## Ru(TeO3)2 (P21/c), at 300 K
DFT (r2SCAN) results
phonon frequency below which 50% of the heat is carried for a grain size of 100 nm: 51 cm^-1
phonon frequency below which 90% of the heat is carried for a grain size of 100 nm: 181 cm^-1